Calculated properties

When YIr3Ga2 (space group No. 183) is calculated with DFT (r2SCAN), the average volume per atom is 17.1 Å^3/atom. When LaAgSeCl2 (space group No. 63) is calculated with r2SCAN+D4 (remark: with a line 96% as strong at 189 cm⁻¹), the position of the strongest Raman peak is 73 1/cm. When Na2TaSbO6 (space group No. 11) is calculated with hybrid DFT (HSE06), the calculated minimum vertical gap between the valence and conduction bands is 4.40 eV. When MgSc2Te2I4 (space group No. 12) is calculated with r2SCAN+rVV10, averaged at 300 K, the avg. mh* is 0.60 m_e. When Cs3NaSe2 (space group Cmcm) is calculated with DFT (r2SCAN), the crystal density is 3.53 g cm⁻³, the E_compound − E_competing phases is 102 meV/atom and the atomization energy per atom is 2.57 eV atom⁻¹. When LaNbN2S (space group P4mm) (gap: HSE06, wavelength: 589, thickness: 500) is calculated with an independent-particle absorption spectrum (PBE, shifted to HSE06's gap), the calculated offset of the absorption edge above Eg is 0.32 eV and the variation of the optical absorption onset with polarisation is 0.83 eV. We ran rev-vdW-DF2 on BaBiPo2Te (space group No. 129) and found that its magnetic moment is 0.00 μ_B/atom. When CsSi4(SeH)3Se7 (space group No. 146) is calculated with DFT (r2SCAN), the magnetic moment is 0.00 μ_B/atom. When AgCa2TcO6 (space group No. 14) (temperature: 300) is calculated with Boltzmann equation in PET-MAD, on a structure that the potential relaxed and DFT didn't, the MLIP-BTE ⟨κ_lat⟩ at 300 K is 1.64 W m⁻¹ K⁻¹, the maximum directional lattice thermal conductivity κ_lat at T = 300 K (BTE with MLIP force constants) is 1.78 W m⁻¹ K⁻¹, the lattice thermal conductivity along the least conductive direction at 300 K (BTE, machine-learned potential) is 1.48 W m⁻¹ K⁻¹, the MLIP-based Boltzmann-transport lattice thermal conductivity anisotropy (highest/lowest direction) at 300 K is 1.20, the mean phonon thermal conductivity κph at 300 K for isotopically pure material (Boltzmann transport, machine-learned force field) is 1.64 W m⁻¹ K⁻¹ and the mean relative phonon linewidth at 300 K (BTE, machine-learning potential) is 5.9 %. When NiAs-type magnesium monosulfide is calculated with hybrid DFT (HSE06), the calculated energy gap is 4.48 eV. We ran DFT (r2SCAN) on RbAcSn2O6 (space group Cm) and found that its magnetic moment is 0.00 μ_B/atom. When BiSbSe2S (space group R3m) is calculated with r2SCAN+rVV10, the average volume per atom is 27.1 Å^3/atom. When Cs2BeH4 (space group No. 12) is calculated with r2SCAN+rVV10, the average volume per atom is 19.2 Å^3/atom. When Ba2Ti2SiO8 (space group No. 8) is calculated with DFT (r2SCAN), the magnetic moment is 0.00 μ_B/atom. When Al3BC3 (space group No. 194) is calculated with r2SCAN+rVV10, the average volume per atom is 11.3 Å^3/atom. We ran DFT (PBEsol) on BaIr2H7 (space group No. 65) and found that its crystal density is 9.41 g cm⁻³ and its density of states at the Fermi level is 0.08 per eV per atom. We ran DFT (r2SCAN) on Ti4AlGeN2 (space group No. 187) and found that its formation energy from the elements is -1.29 eV atom⁻¹. When LiPbSb2 (space group No. 123) is calculated with r2SCAN+rVV10, the magnetic moment is 0.00 μ_B/atom. When Zr6OsSb2 (space group P-62m) is calculated with DFT (r2SCAN), the resistivity ρ at 300 K is 150.9 uOhm cm. When NaLi5Sb2 (space group No. 115) is calculated with hybrid DFT (HSE06), the calculated minimum vertical gap between the valence and conduction bands is 1.41 eV. When CaMgIn2 (space group No. 225) is calculated with hybrid DFT (HSE06), the calculated energy gap is 0.00 eV. We ran a calculation of effective masses (r2SCAN on HSE06's structure, without spin-orbit coupling) on CdZnO2 (space group No. 122) and found that its avg. mh* is 1.62 m_e, its electron density-of-states effective mass is 0.10 m_e, its m*e along the lightest axis is 0.11 m_e, its electron effective mass in the heaviest direction is 0.11 m_e, its energy of the next band above the CBM at the same k-point, relative to the CBM is 5.00 eV and its hole DOS mass is 2.43 m_e. We ran DFT (r2SCAN) on BiTe2 (space group No. 129) (spin-paired calculation) and found that its calculated energy gap is 0.00 eV. When K2Si3O7 (space group No. 166) is calculated with DFT (r2SCAN), the high-frequency dielectric constant ε∞ is 2.70, the minimum optical vibrational frequency is -48 1/cm and the wavenumber of the highest vibrational mode at the Brillouin zone center with TO–LO splitting is 1150 1/cm. When Ba4AcSbTe4 (space group No. 139) is calculated with r2SCAN+rVV10, the calculated Kane energy EP of the lowest direct interband transition is 1.34 eV. When ScSI (space group No. 59) is calculated with r2SCAN+D4, the calculated Kane energy EP of the lowest direct interband transition is 0.67 eV. When Cs2UO2I4 (space group No. 12) is calculated with DFT (r2SCAN), the formation energy from the elements is -2.04 eV atom⁻¹. When CsNaHfF6 (space group No. 62) is calculated with DFT (r2SCAN), the high-frequency dielectric constant ε∞ is 2.08. We ran phonons alone in r2SCAN, at 300 K on Ti2GaN (space group No. 194) and found that its r2SCAN electron mean free path at 300 K is 7.7 nm. We ran DFT (PBEsol) on LiSmSe2 (space group No. 156) and found that its energy to promote an f electron to empty band states (Hubbard-I limit) is 6.5 eV. We ran an independent-particle absorption spectrum (r2SCAN+rVV10, shifted to HSE06's gap) on Mg2ZnBN3 (space group Pmmm) and found that its Δn at 589 nm is 0.262, its n at 589 nm is 2.06 and its calculated offset of the absorption edge above Eg is 1.40 eV. When Ti2O3(TeO3) (space group No. 157) is calculated with DFT (r2SCAN), the crystal density is 4.66 g cm⁻³, the E_compound − E_competing phases is 53 meV/atom and the atomization energy per atom is 5.71 eV atom⁻¹.